With r2SCAN+rVV10//rev-vdW-DF2, we obtain for the loss of one H atom from adsorbed CH3OH to the Mo(110) surface, leaving CH2OH* and H*, at a (CH3)3CN precoverage of 2.9 per nm² (in-plane cell area 1.75 nm²) (remark: the same calculation in rev-vdW-DF2 missed its lab check on clean surfaces' barriers; the clean surface's cell may differ in width) a change in transition-state energy from the clean surface, with both energies relative to the gas of 0.54 eV.